ωB97M-V/SMD//B3LYP-D4 run on Si-N bond breaking by aqueous NH4⁺/HF2⁻ etchant in the Si nitride model cluster SiF3-NHSiH3, 3 extra explicit H2O, [preassociated etchant] = 1 M, associative mechanism (remark: this method missed its lab check) finished: electronic energy at the third saddle point (forming Si···O bond) with the separated reactants taken as zero = -80.9 kJ/mol, ΔE(IM3, adduct) relative to separated reactants = -135.7 kJ/mol